Calculated properties

AlNbCN(11-20) slab (space group P3m1, No. 156), film 6.4 angstroms in thickness by r2SCAN => electron affinity 3.54 eV
cristobalite-type GeO<sub>2</sub>(100) slab (space group P4<sub>1</sub>2<sub>1</sub>2, No. 92), film 10.0 angstroms in thickness by r2SCAN+rVV10 => electron affinity 4.65 eV